Simulation summary

When O-site N (N_O) in t-zirconia (under the most favorable growth conditions for the defect) is calculated with r2SCAN with HSE06 band edges (remark: further charges may be stable), the formation energy in the +3 charge state with the Fermi level at the valence band maximum is -4.31 eV, the formation energy in the +1 charge state with the Fermi level at the valence band maximum is -0.40 eV, the formation energy in the 0 charge state with the Fermi level at the valence band maximum is 2.61 eV and the formation energy in the -1 charge state with the Fermi level at the valence band maximum is 4.24 eV. We ran HSE06 hybrid DFT on a Cd vacancy (V_Cd) in CdMgTe2 [P-4m2] (remark: further charges may be stable) and found that its (2+/0) thermodynamic transition level above the valence band edge is 0.51 eV, its (2+/0) thermodynamic transition level below the conduction band edge is 1.85 eV, its (0/1-) thermodynamic transition level above the valence band edge is 0.87 eV, its (0/1-) thermodynamic transition level below the conduction band edge is 1.49 eV, its (1-/2-) thermodynamic transition level above the valence band edge is 0.88 eV and its (1-/2-) thermodynamic transition level below the conduction band edge is 1.48 eV.